- IrNiGeSi (Pmc2₁): SevenNet-0 (machine-learned potential) (remark: doubtful: it relaxed to a cell whose proportions differ from the given one's by over 8%) lowest optical-branch frequency at the BZ center (negative for an imaginary mode) 77.29 cm^-1
- CsScTe₂ (P6₃/mmc): r2SCAN meta-GGA hole effective mass (harmonic mean over directions) 0.383 m0
- MgPb₃SnSe₅ (R3m), in the unit cell of MgPb₃SnS₅: r2SCAN meta-GGA (remark: without LO-TO splitting) top zone-centre optical mode 262 cm^-1
- RbRaF6 (Pm-3), -1% uniaxial strain along [001]: PET-MAD-S 1.6 (machine-learned potential) volume 16 Å³/atom
- Y₂MnFe₃Al₄C₂ (Fmmm): vdW-DF-cx (remark: doubtful: it includes the strain energy of another functional's geometry) E_form -0.4 eV/atom
- SrPt₂Hg₃ (P6/mmm), [0001], [112̄0] shear strain component = +2.25%: MACE-MPA-0 (machine-learned potential) ΔE vs. the undeformed cell 1.106 meV per atom, τ_shear 0.670 GPa
- 2H-silicon carbide, uniaxial strain ε = +2.4% along [11̄00]: HSE03 theoretical Eg (direct) 4.636 eV [experiment: unstrained SiC (3C, F-43m): smallest direct gap 5.8 eV (X5v-X1c critical point transition, assigned with band calculation, reflectivity)]
- In₇N₃Sb₄ (R3): AM05 (remark: doubtful: it includes the strain energy of another functional's geometry) E_form 0.1 eV/atom